crystal & case & functional & remark & harmonic wavenumber of the band's lowest mode [cm-1] & harmonic wavenumber of the band's highest mode [cm-1] & harmonic wavenumber (as seen by a field normal to the surface) [cm-1] & harmonic wavenumber (as seen by a field parallel to the surface) [cm-1] \\
\hline
α-cristobalite SiO2(101) with a single-silanol density of 4.9 nm⁻² & band of the bend of OH bonded to Si (mixed with the Si-O stretch of OH bonded to Si; 2 modes per cell) at the reacting site after the step O-HfI3* + H2O → O-HfI2(OH)* + HI (earlier: HfI4 binds at O-H and loses I as HI), 1.6 nm² per periodic cell & r2SCAN+rVV10 & such values missed their lab check in r2SCAN+rVV10; the product may have lower forms & 865 & 882 & 875 & 882 \\